r²SCAN+SOC run on WAl5 (P6_322) finished: average DOS within approximately ±0.4 eV of the Fermi level = 0.183 states/eV per atom
DFT (r2SCAN) run on Cr4GeSe8 (F-43m) finished: average DOS within approximately ±0.4 eV of the Fermi level = 0.286 states/eV per atom, electron spin polarization in an energy window around EF = 68.56 %, largest local spin magnetic moment μ_spin = 3.010 μB
r²SCAN+rVV10 run on Cu4ZnAl (C2/m) (remark: doubtful) finished: average DOS within approximately ±0.4 eV of the Fermi level = 0.254 states/eV per atom
DFT-PBEsol run on BaCd2 (Imma), strontium at the barium position, 1-in-8 replacement finished: average DOS within approximately ±0.4 eV of the Fermi level = 0.754 states/eV per atom
DFT (r2SCAN) run on Ir3RhAl6 (P3m1), neutral Ir vacancy (site 2 of 3), 30-atom cell finished: average DOS within approximately ±0.4 eV of the Fermi level = 0.425 states/eV per atom
DFT (r2SCAN) run on Ag8Cu (P-3m1) finished: average DOS within approximately ±0.4 eV of the Fermi level = 0.251 states/eV per atom
hybrid DFT (HSE06) run on BaSrHfNbO6 (F-43m) (remark: doubtful) finished: average DOS within approximately ±0.4 eV of the Fermi level = 0.197 states/eV per atom
SG4 run on KBaTa2O6 (Fm-3m), neutral nitrogen at an interstitial site, 30-atom host supercell finished: average DOS within approximately ±0.4 eV of the Fermi level = 0.155 states/eV per atom
hybrid DFT (HSE06) run on ZrPtZn2 (F-43m), Ag substituting for Zn (next to 4 Pt and 4 Zn), 1 in 16 finished: average DOS within approximately ±0.4 eV of the Fermi level = 0.370 states/eV per atom
DFT-PBEsol run on Hf2Cr3Al (R-3m), neutral aluminum-on-hafnium antisite, 24-atom host supercell finished: average DOS within approximately ±0.4 eV of the Fermi level = 1.039 states/eV per atom
DFT (LDA) run on Zr2TiSe3Te3 (P3m1) (remark: doubtful) finished: average DOS within approximately ±0.4 eV of the Fermi level = 0.331 states/eV per atom
hybrid DFT (HSE06) run on NiAs-type AlP (P6_3/mmc), mercury at the aluminum position, 1-in-18 replacement finished: average DOS within approximately ±0.4 eV of the Fermi level = 0.183 states/eV per atom
rev-vdW-DF2 run on Y8SiTe3Se3 (R-3m) finished: average DOS within approximately ±0.4 eV of the Fermi level = 0.467 states/eV per atom
r²SCAN+rVV10 run on V5Si3 (P6_3/mcm), antimony at the silicon position, 1-in-12 replacement (remark: doubtful) finished: average DOS within approximately ±0.4 eV of the Fermi level = 0.699 states/eV per atom, electron spin polarization in an energy window around EF = -1.22 %, net μ_spin per cell = 0.289 μB, largest local spin magnetic moment μ_spin = 0.917 μB
DFT-PBEsol run on CaF2-type CoSi2, chromium at the silicon position, 1-in-16 replacement finished: average DOS within approximately ±0.4 eV of the Fermi level = 0.380 states/eV per atom
optB88-vdW run on Cr2B (I4/mcm), S substituting for B, 1 in 8 finished: average DOS within approximately ±0.4 eV of the Fermi level = 0.881 states/eV per atom
DFT-PBEsol run on TaNbMo6 (P4/mmm), neutral Nb-on-Ta antisite, 32-atom cell finished: average DOS within approximately ±0.4 eV of the Fermi level = 0.527 states/eV per atom
rev-vdW-DF2 run on Pt2Ge (P31m), titanium at the germanium position (site 1 of 2), 1-in-9 replacement finished: average DOS within approximately ±0.4 eV of the Fermi level = 0.265 states/eV per atom
MS-PBEl run on Zr15C11NO3 (Cm) finished: average DOS within approximately ±0.4 eV of the Fermi level = 0.291 states/eV per atom
SG4 run on Sc5Te3 (P6_3/mcm), molybdenum at the scandium position (5-fold site), 1-in-20 replacement finished: average DOS within approximately ±0.4 eV of the Fermi level = 0.895 states/eV per atom
DFT-PBEsol run on fluorite-type PtAl2, manganese at the platinum position, 1-in-8 replacement finished: average DOS within approximately ±0.4 eV of the Fermi level = 0.470 states/eV per atom, electron spin polarization in an energy window around EF = -5.40 %, net μ_spin per cell = 1.296 μB, largest local spin magnetic moment μ_spin = 1.246 μB
HSEsol run on PtBi2 (P-3m1), neutral platinum self-interstitial, 27-atom host supercell finished: average DOS within approximately ±0.4 eV of the Fermi level = 0.468 states/eV per atom
r²SCAN+SOC run on CuO (P4_2/mmc), lead at the copper position, 1-in-16 replacement finished: average DOS within approximately ±0.4 eV of the Fermi level = 0.510 states/eV per atom
r²SCAN+SOC run on PtNi3Si5 (P3m1), Ga substituting for Si (site 5 of 5), 1 in 20 finished: average DOS within approximately ±0.4 eV of the Fermi level = 0.283 states/eV per atom